Calculated properties

[rev-vdW-DF2] CH3O on CH2CHCHCH2/Ru(0001) at a precoverage of 2.0 CH2CHCHCH2/nm², 1.02 nm² cell (remark: this method missed its lab check on clean surfaces): formation energy referenced to gas-phase CH4, H2O and H2 = 0.56 eV, change in adsorption energy relative to the clean surface (positive = weaker binding) = 0.22 eV
[r2SCAN+rVV10//rev-vdW-DF2] the reaction CH3OH* → CH2OH* + H* on Rh(111) precovered with 11.9 O per nm², 1.01 nm² cell (remark: the same calculation in rev-vdW-DF2 missed its lab check on clean surfaces' barriers; the layer rearranges into a higher form than its reference, and a lower one may exist; the barrier may be too high, as the path starts above the reactants' lowest state; the slab's lower magnetic state isn't used): transition-state energy relative to the separately adsorbed products = 0.35 eV
[DFT-r2SCAN] rocksalt MgO, sodium–nitrogen complex (NaMg–NO), charge +4, Cs symmetry, atom: the defect's Na, with 5 O and 1 N as neighbours: highest local vibrational mode (LVM) frequency with only this atom allowed to move = 419 cm⁻¹, middle principal Einstein frequency of the atom with the rest of the lattice held fixed = 356 cm⁻¹, lowest vibrational wavenumber from the single-atom partial Hessian (all other atoms frozen) = 321 cm⁻¹
[DFT-r2SCAN] monoclinic ZrO2, vacancy–magnesium complex (VO–MgZr), charge -2, on the O site with 4 Zr at 2.15 to 2.27 Å (remark: the vacancy's electrons may be shared out unevenly): Bader effective charge of an individual O atom at a distance of 3.5 Å from the defect center = -1.38 e, Bader effective charge of an individual O atom at a distance of 4.3 Å from the defect center = -1.31 e
[PBE0-D3(BJ)//ωB97X-D3(BJ)] gas-phase oxidative addition Rh(C2H4)Cp + HF → RhH(C2H4)CpF (remark: the same calculation in ωB97M-V missed its lab check on transition metals' reaction enthalpies): H(products) − H(reactants) at 298 K = -45.6 kJ mol⁻¹
[DFT-HSE06] hafnon (HfSiO4), cobalt at an interstitial site (Co_i) (remark: a lower state may be missing; this method missed its lab check on levels): FWHM at room temperature of the luminescence from electron capture by a centre of charge +2 = 0.70 eV
[r2SCAN on r2SCAN+rVV10 geometries] vitreous HfAl2O5, reaction Hf-O + NH3 → Hf-NH2 + H-O of one molecule with one Hf-O bond, at one 3.89 Å bond picked for a low transition state, with the attacked Hf bonded to 6 O, and the leaving O to 1 Al and 2 Hf at angles of 64°, 67° and 134° to the bond (remark: not checked against measurements; a learned potential made the glass; other bonds change too; the search is unsure in glasses with a metal; counted from a lower form of the glass): energy of the unreacted molecule adjacent to the bond vs. the isolated molecule and guest-free glass = -0.23 eV
[HSE06-D3(BJ)//r2SCAN+rVV10] hydroxylated α-cristobalite SiO2(101) (single silanols, 4.9 OH/nm²), reaction O-SiH(NMe2)2* + OH → O-SiH(NMe2)(OH)* + NMe2 (ligand's substitution by a radical; following O-H* + SiH(NMe2)3 → O-SiH(NMe2)2* + HNMe2; the grafted Si is bonded to one O of the surface), 1.63 nm² cell (remark: not checked against measurements; an electron probably moves, or a bond changes, on adsorption; the surface has already gained unpaired spins): pre-reaction adsorption energy (negative = energetically favorable) = -1.87 eV
[r2SCAN+rVV10] magnesium and tungsten co-doped AlN, hexagonal BN-like polymorph with planarity enforced, 25% and 8.33% of cation sites respectively, stress-free, one quasi-random Al32Mg12W4N48 cell: effective coordination number (ECN) of N = 4.4, average first-shell bond length of N = 1.974 Å
[PW6B95-D3(BJ)//ωB97X-D3(BJ)] insertion channel of the gas-phase SiHCl + SiH3N(CH3)2 reaction leading to CH3N(CH3)SiH2SiH2Cl (remark: the same calculation in ωB97M-V missed its lab check on activation energies): ΔH‡ (298 K, singlet path, vs. separated reactants) = -40.5 kJ mol⁻¹
[DFT-r2SCAN] amorphous indium zinc oxide with an atomic In:Zn ratio of 1:2, In atom (bonded to 4 O; to 5 O without the defect; 3.27 Å from the defect) at an O vacancy holding two H (charge +2; as one H on metal and a hydroxyl; the missing O was bonded to 2 In and 2 Zn; nearest metals Zn at 1.9 Å, In at 2.4 Å, Zn at 2.7 Å, In at 2.7 Å and Zn at 3.1 Å) (remark: not checked against measurements; a learned potential made the glass; without the cell's charged background, about 0.2 eV higher per unit of positive charge; with the core hole its sign may differ): In 1s binding energy shift without final-state effects, relative to the In average in the defect-free film = 0.30 eV, In 1s binding energy shift in the initial-state approximation, relative to the same atom without the defect = 0.35 eV
[RPBE ΔSCF on r2SCAN+rVV10 geometries] Mo(110) surface with a 1/2 ML (2×1) oxygen overlayer in threefold sites, Cl atom (bonded to 3 Mo of the surface) of reacted WCl5 (split into Cl4W (on Mo and O) and Cl (on Mo)), coverage 0.89 per nm² (remark: its lab check passed, but had no case like this; other products may be lower): Cl 2p3/2 binding energy (referenced to the Fermi level, calibrated to one measured line) = 198.94 eV
[DFT-r2SCAN] cobalt on Ni sites in the NiAl(110) / Si-terminated 3C-SiC(111) coincidence interface, substituting on the most open Ni site, one solute atom per 1.16 nm², matched at 10:14 surface cells, rotated by 10.9°, SiC strained by 1.4% and -0.6% (remark: not checked against measurements; an idealized interface, with no sites tried inside the SiC): solute binding energy relative to a substitutional site in bulk NiAl, negative if bound = -0.01 eV
[RPBE//r2SCAN+rVV10] bare CoO(100), reaction Co(CF3COO)* + CF3COOH(g) → Co(CF3COO)2* + H* (on O) at a top Co atom (originally bonded to 5 O), 1.42 nm² cell (remark: not checked against measurements; includes a rearrangement of the surface; its electronic state is in doubt): reaction energy for uptake of the ligand = -0.97 eV
[RPBE//r2SCAN+rVV10] bare SrO-terminated tetragonal SrTiO3(001) after adsorption of 9.9 HCl per nm², removal of one surface atom as SrCl2(g), 1.21 nm² cell (remark: not checked against measurements; a rebuilt layer, which a real surface needn't reach; an upper bound): ΔE_removal at the most favorable site found, with any ligands drawn from the surface = 2.70 eV
[DD-r2SCAN] ordered Hf0.5Zr0.5O2 in Pc, vacancy–scandium complex (VO–ScHf), on the O site with 2 Hf + 1 Zr neighbours at a mean 2.11 Å, net spin 0 μB at charge +1 and 1 μB at charge 0 (remark: such values missed their lab check): FWHM at 0 K of the luminescence from electron capture by a centre of charge +1 = 0.50 eV
[DFT-r2SCAN] diamond cubic Si in Fd-3m, carbon–bismuth complex (C_i–Bi_Si), net spin 1 μB at charge 0 and 0 μB at charge -1 (remark: this method missed its lab check): ε(0/-) − E_v = 0.55 eV, E_c − ε(0/-) = 0.22 eV
[DLPNO-CCSD(T)/CBS//B3LYP-D4 plus ωB97M-V/SMD solvation] Si–Si bond scission by NH2O⁻ in water for the silicon model cluster SiH2F–SiH3, 3 further explicit waters, etchant at 1 mol/L, associative path (remark: this method missed its lab check; rough, as its top isn't a saddle): maximum Gibbs energy rise from the reactants or any on- or off-path minimum to a later transition state at 25 °C = 76.3 kJ mol⁻¹, base-10 logarithm of the per-bond Eyring rate in s⁻¹ at 25 °C and an etchant concentration of 1 mol L⁻¹ = -0.6
[HSE06 on r2SCAN geometries] In-Ga-Zn oxide (amorphous, 2:3:1 metal atomic ratio), O atom (bonded to 3 Ga at 1.82 to 2.02 Å), defect-free, quenched sample 4 (remark: such values missed their lab check; a learned potential made the glass): ¹⁷O quadrupole coupling constant (C_Q) = 4.03 MHz
[HSE06 on r2SCAN geometries] amorphous In-Zn oxide (In:Zn = 2:1), In atom (bonded to 6 O; to 5 O without the defect; 2.61 Å from the defect) at an O vacancy holding two H (charge 0; as two H on metals; the missing O was bonded to 4 In; nearest metals In at 1.7 Å, In at 2.4 Å, In at 2.4 Å, In at 2.8 Å and Zn at 3.7 Å) (remark: such values missed their lab check, which had only other elements; a learned potential made the glass; includes a lasting rearrangement of the glass): QCC C_Q for In-115 = 376 MHz
[DFT-PBEsol] zinc-blende ZnS(110) with 1 ML of H2S (one per surface Zn), one-third dissociated into SH and H, band of the rock of SH2 bonded to Zn (mixed with the wag of SH2 bonded to Zn; the higher in wavenumber of 2 such; one mode per cell) at the reacting site after the step S-H* + MoO2Cl2 → S-MoO2Cl* + HCl, 1.2 nm² cell (remark: not checked against measurements; the product may have lower forms; rough, from few k-points): absolute IR intensity A per cell (E ∥ surface, both directions summed) = 20 km/mol
[ωB97M-V//ωB97X-D3(BJ)] gas-phase reaction of RhF6 with CH3CH(CH3)OH to form Rh(CH3CH(CH3)O)F5 by proton transfer and HF elimination (remark: this method missed its lab check on transition metals' reaction enthalpies; spin-contaminated; a ground state's spin is unsure; a species has a lower, rearranged form): H(products) − H(reactants) at 298 K = -150.1 kJ mol⁻¹, reaction free energy ΔG at 100 °C and 1 bar = -146.8 kJ mol⁻¹, reaction free energy ΔG at 200 °C and 1 bar = -145.5 kJ mol⁻¹, reaction free energy ΔG at 300 °C and 1 bar = -144.4 kJ mol⁻¹, reaction free energy ΔG at 400 °C and 1 bar = -143.4 kJ mol⁻¹
[HSE06 (partly with r2SCAN force constants) + T-matrix and Boltzmann transport] 3C-SiC in F-43m, interstitial Pt, charge +2, no free-carrier scattering (remark: the same calculation in r2SCAN missed its lab check on dopants that give free carriers; the defect's scattering is probably a little low; may not be converged in the phonon mesh; from a small supercell, whose images affect the defect strongly): lattice thermal conductivity at room temperature for a defect concentration of 1 × 10¹⁷ cm⁻³ = 535 W m⁻¹ K⁻¹, lattice thermal conductivity at room temperature for a defect concentration of 1 × 10¹⁸ cm⁻³ = 497 W m⁻¹ K⁻¹, lattice thermal conductivity at room temperature for a defect concentration of 1 × 10¹⁹ cm⁻³ = 351 W m⁻¹ K⁻¹, phonon thermal conductivity at room temperature and a defect density of 1 × 10²⁰ cm⁻³ = 130 W m⁻¹ K⁻¹
[optB88-vdW//rev-vdW-DF2] SiH2/Ir(100) adsorption system (remark: the same calculation in rev-vdW-DF2 missed its lab check): E_f (vs. SiH4(g), H2(g)) = -1.83 eV